[DFT-HSE06] cubic Ac1 F6 H3 (Pm-3): volume per atom = 10.7 Å³/atom
[DFT-r2SCAN] CsSbO2 (C2/c): mass per unit volume = 4.94 g cm⁻³, energy above the lowest-energy combination of other phases = -41 meV per atom, atomization energy per atom = 3.86 eV atom⁻¹
[DFT-r2SCAN] orthorhombic Au1 Li3 S2 (Ibam): magnetic moment = 0.00 μ_B/atom
[PET-OMat] monoclinic Ag2 Ca2 Ni1 Zn4 (Cm): isochore slope dP/dT at 300 K computed with a machine-learned force field = 4.07 MPa/K
[PBEsol, harmonic] rhombohedral Ca1 Co2 Y2 (R-3m), element: Ca: minimum PBEsol ω_opt at Γ (< 0 if imaginary) = 55 cm-1, highest zone-centre vibrational frequency in PBEsol neglecting LO–TO splitting = 272 cm-1, lowest phonon frequency at cell-doubling q-points (PBEsol, negative if imaginary) = 19 cm-1, PBEsol minimum phonon frequency ω_min (negative if imaginary, otherwise set to 0) = 0 cm-1, maximum phonon frequency (PBEsol) = 277 cm-1, PBEsol mean phonon frequency ⟨ω⟩ = 147 cm-1
[G0W0 with spin-orbit coupling] Bi2GeO5 (Cmc21): theoretical band-gap energy = 3.89 eV; vs measured: Bi2GeO5 (orthorhombic, Cmc21): optical gap = 3.35 eV (powder, nanostructure, from absorption edge near 370 nm, nanosheet microflowers, UV-vis diffuse reflectance)
[HSE06 with spin-orbit coupling] InAlP2Se8 (P222): ΔE_valley (VBM, HSE06) = 0.000 meV
[DFT (LDA)] cubic In1 Sc2 Tc1 (Fm-3m): volume per atom = 18.0 Å³/atom
[DFT-r2SCAN] CaThV2O8 (I-4m2): theoretical Kane parameter Ep for the transition across the lowest direct bandgap = 0.00 eV
[r2SCAN+D4] orthorhombic Br1 Cu1 Ge1 Se2 (Pmn2_1): formation energy from the elements = -0.39 eV atom⁻¹
[DFT-r2SCAN] Na3AgIn2 (Fd-3m): mass per unit volume = 4.25 g cm⁻³, energy above the lowest-energy combination of other phases = -6 meV per atom, atomization energy per atom = 2.01 eV atom⁻¹, DOS at EF = 0.36 per eV per atom
[DFT-r2SCAN] tetragonal Ba1 Br1 N3 (P4/nmm): theoretical minimum direct band gap = 4.37 eV
[r2SCAN+rVV10 with independent particles and r2SCAN+rVV10's gap] InGaAl2Sb4 (R3m): ion-clamped dielectric constant within the independent-particle approximation (IPA) = 12.73, polarization-dependent absorption edge shift = 0.15 eV
[DFT-HSE06] Li2AuP (C2/c): theoretical minimum direct band gap = 0.37 eV
[DFT (LDA)] triclinic Be1 O6 P1 V1 (P1): formation energy from the elements = -2.67 eV atom⁻¹
[DFT-PBEsol] La9Sn3C2 (P-3m1) (remark: the magnetic order is undecided): maximum local magnetic moment = 0.04 μB, magnetic polarization J = 0.03 T, abs(P(EF)) = 2 %